Calculated properties

Calculations on MoCrC (P21/c) (no spin) with DFT (r2SCAN) yield a B_0 of 294 GPa.